Calculated properties

Ga2In2As3P [Fmm2, no. 42], neutral As on the P site, in-plane biaxial strain of -1%, (010)-oriented ({100} in the tetragonal setting), supercell size 32 atoms, elemental reference states by PET-OMat-S (machine-learned potential) => energy of formation 0.16 eV
GaAl2As3 [I-4m2], neutral Al-on-Ga antisite, 30-atom cell, from the pure elements by LAK (remark: doubtful: it includes the strain energy of another functional's geometry) => energy of formation -0.21 eV
NbTa2HfC4 [Cmmm, no. 65], neutral Hf vacancy, 32-atom supercell, referenced to the pure elements by revPBE (remark: doubtful: it includes the strain energy of another functional's geometry) => energy of formation 5.20 eV
AuLiS [Fddd, no. 70], neutral Li vacancy, 24-atom supercell, referenced to the pure elements by DFT (PBEsol) (remark: doubtful: it includes the strain energy of another functional's geometry) => energy of formation 2.79 eV
GeBiSb3Se7 [P3m1, no. 156], neutral Se on the Sb site (site 3 of 3), 36-atom supercell, referenced to the pure elements by optB88-vdW (remark: doubtful: it includes the strain energy of another functional's geometry) => energy of formation 1.59 eV
AlB2-type molybdenum diboride, neutral Mo vacancy, 24-atom cell, B-rich growth conditions by r2SCAN+rVV10 (remark: doubtful: it includes the strain energy of another functional's geometry) => energy of formation -0.77 eV
ordered Sn0.2Si0.3Ge0.5 [Cm, no. 8], neutral Si vacancy (site 1 of 2), 30-atom supercell, referenced to the pure elements by DFT (PBEsol) (remark: doubtful) => energy of formation 1.86 eV
AlGa5P3As3 [Pm, no. 6], neutral P vacancy (site 1 of 3), 24-atom supercell, referenced to the pure elements by MACE-MPA-0 (machine-learned potential) => energy of formation 2.98 eV
ZnHg3Cd2Te6 [P3m1, no. 156], neutral Hg vacancy (site 3 of 3), 36-atom supercell, referenced to the pure elements by MACE-MPA-0 (machine-learned potential) => energy of formation 0.76 eV
ordered TiSi0.75Ge0.25 [P2/m, no. 10], neutral Ge on the Si site (site 3 of 3), 32-atom supercell, referenced to the pure elements by DFT (r2SCAN) => energy of formation 0.15 eV
Os4Al13 [P-1, no. 2], neutral Os on the Al site (site 5 of 7), 34-atom cell, Os-rich growth conditions by AM05 (remark: doubtful: it includes the strain energy of another functional's geometry) => energy of formation 0.90 eV
AlInCdO4 [R3m, no. 160], neutral In on the Cd site, 28-atom supercell, referenced to the pure elements by DFT (LDA) (remark: doubtful: it includes the strain energy of another functional's geometry) => energy of formation -0.68 eV